When antipolar orthorhombic Pbca HfO<sub>2</sub> with a neodymium cation fraction of 6.25% and a compensating oxygen-vacancy concentration of 1.56% of O sites (in-plane lattice fixed to the polar phase's (111) plane at 0% biaxial strain, most stable orientation of this phase, one Hf<sub>30</sub>Nd<sub>2</sub>O<sub>63</sub> special quasirandom structure) is calculated with PBEsol (remark: not checked against measurements), the shortest edge of the pseudocubic cell is 5.021 Å, the middle edge of the pseudocubic cell is 5.081 Å and the longest edge of the pseudocubic cell is 5.243 Å.
We ran r²SCAN on Ho-doped tetragonal (P42/nmc) HfO<sub>2</sub> with Ho on 6.25% of cation sites and compensating vacancies on 1.56% of O sites (unstressed, disorder represented by a single Hf<sub>30</sub>Ho<sub>2</sub>O<sub>63</sub> quasirandom cell) (remark: not checked against measurements; the tetragonal cell has distorted in this method) and found that its shortest edge of the pseudocubic cell is 5.083 Å, its middle edge of the pseudocubic cell is 5.093 Å and its longest edge of the pseudocubic cell is 5.184 Å.
When antipolar orthorhombic Pbca HfO<sub>2</sub> with a chromium cation fraction of 12.5% and a compensating oxygen-vacancy concentration of 3.12% of O sites (unstressed, disorder represented by a single Hf<sub>28</sub>Cr<sub>4</sub>O<sub>62</sub> quasirandom cell) is calculated with PBEsol (remark: not checked against measurements), the shortest edge of the pseudocubic cell is 4.987 Å, the middle edge of the pseudocubic cell is 5.012 Å and the longest edge of the pseudocubic cell is 5.168 Å.
We ran LDA on antipolar orthorhombic Pbca Hf<sub>0.5</sub>Zr<sub>0.5</sub>O<sub>2</sub> with a strontium cation fraction of 6.25% and a compensating oxygen-vacancy concentration of 3.12% of O sites (in-plane lattice fixed to the polar phase's (111) plane at +2% biaxial strain, most stable orientation of this phase, one Hf<sub>15</sub>Zr<sub>15</sub>Sr<sub>2</sub>O<sub>62</sub> special quasirandom structure) (remark: not checked against measurements) and found that its shortest edge of the pseudocubic cell is 5.018 Å, its middle edge of the pseudocubic cell is 5.107 Å and its longest edge of the pseudocubic cell is 5.256 Å.
We ran r²SCAN+rVV10 on antipolar orthorhombic Pbca HfO<sub>2</sub> with a gadolinium cation fraction of 6.25% and a compensating oxygen-vacancy concentration of 1.56% of O sites (in-plane lattice fixed to the polar phase's (001) plane at -3% biaxial strain, most stable orientation of this phase, one Hf<sub>30</sub>Gd<sub>2</sub>O<sub>63</sub> special quasirandom structure) (remark: not checked against measurements) and found that its shortest edge of the pseudocubic cell is 4.885 Å, its middle edge of the pseudocubic cell is 5.093 Å and its longest edge of the pseudocubic cell is 5.293 Å.
We ran r²SCAN+rVV10 on tetragonal (P42/nmc) ZrO<sub>2</sub> co-doped with 6.25 at.% Ba and 12.5 at.% Ta (cation basis) (unstressed, disorder represented by a single Zr<sub>26</sub>Ta<sub>4</sub>Ba<sub>2</sub>O<sub>64</sub> quasirandom cell) (remark: not checked against measurements; the tetragonal cell is distorted, and is tetragonal only on average) and found that its shortest edge of the pseudocubic cell is 5.151 Å, its middle edge of the pseudocubic cell is 5.184 Å and its longest edge of the pseudocubic cell is 5.191 Å.
We ran r²SCAN on antipolar orthorhombic Pbca Hf<sub>0.5</sub>Zr<sub>0.5</sub>O<sub>2</sub> with a thulium cation fraction of 18.8% and a compensating oxygen-vacancy concentration of 4.69% of O sites (unstressed, disorder represented by a single Hf<sub>13</sub>Zr<sub>13</sub>Tm<sub>6</sub>O<sub>61</sub> quasirandom cell) (remark: not checked against measurements; a more distorted form of the stress-free antipolar phase is lower) and found that its shortest edge of the pseudocubic cell is 5.107 Å, its middle edge of the pseudocubic cell is 5.148 Å and its longest edge of the pseudocubic cell is 5.228 Å.
We ran HSE06 on monoclinic P21/c Hf<sub>0.75</sub>Zr<sub>0.25</sub>O<sub>2</sub> with 12.5% cation-site Ga doping and 3.12% of O sites vacant for charge compensation (unstressed, disorder represented by a single Hf<sub>21</sub>Zr<sub>7</sub>Ga<sub>4</sub>O<sub>62</sub> quasirandom cell) (remark: not checked against measurements) and found that its shortest edge of the pseudocubic cell is 5.112 Å, its middle edge of the pseudocubic cell is 5.129 Å and its longest edge of the pseudocubic cell is 5.328 Å.
We ran LDA on antipolar orthorhombic Pbca HfO<sub>2</sub> with an erbium cation fraction of 6.25% and a compensating oxygen-vacancy concentration of 1.56% of O sites (in-plane lattice fixed to the polar phase's (111) plane at +2% biaxial strain, most stable orientation of this phase, one Hf<sub>30</sub>Er<sub>2</sub>O<sub>63</sub> special quasirandom structure) (remark: not checked against measurements) and found that its shortest edge of the pseudocubic cell is 5.042 Å, its middle edge of the pseudocubic cell is 5.057 Å and its longest edge of the pseudocubic cell is 5.216 Å.
When polar orthorhombic (Pca21) HfO2 with Ba on 6.25% of the cation sites and compensating vacancies on 3.12% of the O sites (clamped to the polar phase's (111) plane at +2% biaxial strain, in its own lowest orientation, one quasi-random Hf30Ba2O62 cell) is calculated with LDA (remark: not checked against measurements), the shortest edge of the pseudocubic cell is 5.018 Å, the middle edge of the pseudocubic cell is 5.094 Å and the longest edge of the pseudocubic cell is 5.218 Å.
We ran LDA on centrosymmetric orthorhombic Pbcn HfO<sub>2</sub> with O vacancies, not charge-compensated, on 3.12% of the O sites (Hf<sub>32</sub>O<sub>62</sub> supercell in its lowest-energy orientation, clamped to the -2% biaxially strained (001) plane of the polar phase) (remark: not checked against measurements) and found that its shortest edge of the pseudocubic cell is 4.874 Å, its middle edge of the pseudocubic cell is 5.079 Å and its longest edge of the pseudocubic cell is 5.619 Å.
We ran r²SCAN+rVV10 on Mg-doped polar orthorhombic ZrO<sub>2</sub> (Pca2₁) with Mg on 6.25% of cation sites and charge-compensating vacancies on 3.12% of O sites (in-plane lattice fixed to the polar phase's (001) plane at -2% biaxial strain, most stable orientation of this phase, one Zr<sub>30</sub>Mg<sub>2</sub>O<sub>62</sub> special quasirandom structure) (remark: not checked against measurements) and found that its shortest edge of the pseudocubic cell is 4.966 Å, its middle edge of the pseudocubic cell is 5.134 Å and its longest edge of the pseudocubic cell is 5.275 Å.